DFT results

formula; space group; method; result
tetragonal ordered Hf0.5Zr0.5NiCuIn; P-4m2; DFT (r2SCAN); "R(450 nm) 42 %; R(550 nm) 40 %; R(633 nm) 46 %; R(650 nm) 48 %"
Sr2Mn12P7; P-6; DFT (r2SCAN); "worst-axis ρ0λ 59.3 ×10⁻¹⁶ Ω m²; current spin polarization -16 %"
monoclinic Y3Pt4In7; C2/m; DFT (r2SCAN); "real dielectric function ε1(633 nm) -9.1; absorptive part ε2 of the complex permittivity for 633 nm light 19"
monoclinic ordered Ag2Te0.5S0.5; C2/c; DFT (r2SCAN); "Ag 4d partial density of states at the Fermi level per eV per Ag atom 0.003; Te 5s partial density of states at the Fermi level per eV per Te atom 0.001; Te 5p partial density of states at the Fermi level per eV per Te atom 0.020; S 3p partial density of states at the Fermi level per eV per S atom 0.013"
CaMgZn2H8; P-3; hybrid DFT (HSE06); "calculated smallest direct gap 4.79 eV; calculated band gap with SOC 4.48 eV"
monoclinic Tl2BaPuBr8; P2/m; r²SCAN+rVV10; "calculated smallest direct gap 0.56 eV; calculated band gap with SOC 0.56 eV"
cubic double perovskite Sr2ZnMoO6; -; DFT (r2SCAN); "modulus of elasticity in shear 72.6 GPa; modulus of elasticity in tension 188 GPa; Poisson's coefficient ν 0.29; ρ 5.77 g/cc; incompressibility K 152 GPa; universal anisotropic index 0.09"
KCeBr3; C2/m; r²SCAN+U shifted to the HSE06 gap; "refractive index n (λ → ∞) 2.14; electronic part of the relative permittivity (εel) 4.56; n at 589 nm 2.14; long-wavelength Δn 0.617; optical birefringence at 589 nm 1.380; photon energy at which the direct absorption coefficient reaches 1 μm⁻¹ 1.32 eV"